{"formula": "elemental tantalum", "sg": "#229", "case": "tensile axis [111], superimposed isotropic tension held at 2 GPa, remaining stresses relaxed, with the hydrostatically expanded crystal as the stress and strain reference", "xc": "DFT (r2SCAN)", "remark": "the structure may change to another form before the highest stress; past the first instability in r2SCAN", "volumetric strain at a tensile strain of 20% [%]": 6.7, "volumetric strain at a tensile strain of 22.5% [%]": 8.0, "volumetric strain at a tensile strain of 25% [%]": 9.2, "volumetric strain at a tensile strain of 27.5% [%]": 10.3, "volumetric strain at a tensile strain of 30% [%]": 11.6, "volumetric strain at a tensile strain of 32.5% [%]": 12.8}